Simulation summary

Formula; System; Method; Remark; Initial-state O 1s core-level binding energy shift relative to the O average in the defect-free film [eV]; Initial-state O 1s core-level shift (CLS) from the same atom's binding energy in the pristine structure [eV]
amorphous In-Ga-Zn-O (In:Ga:Zn = 1:2:1); "O atom (bonded to 3 Ga; 2.93 Å from the defect) at an O vacancy (charge 0; the missing O was bonded to 1 In and 2 Ga; nearest metals Ga at 1.4 Å, In at 1.7 Å, Ga at 2.9 Å, Zn at 3.3 Å and Ga at 3.4 Å)"; r2SCAN meta-GGA; "not checked against measurements; a learned potential made the glass; with the core hole its sign may differ"; -0.22; -0.06